Computed values

At the r²SCAN+rVV10 level, one adsorbed Ga atom on an Al(100) substrate (remark: this method missed its lab check on metal adatoms) shows an E$_{ads}$ (vs. isolated atom, negative = bound) of -2.981 eV.
At the PBEsol level, a S monomer on bare AlN(10$\bar{1}$0) (remark: not checked against measurements) shows an E$_{ads}$ (vs. isolated atom, negative = bound) of -3.871 eV.